First-principles data

In5P4As (I-4m2) by HSE06 -> theoretical smallest valence-to-conduction band gap at the same k-point 1.151 eV
Al2AsSb (I-42d), -1.2% biaxial strain in the (001) plane by PBEsol -> volume 25.6 Å^3/atom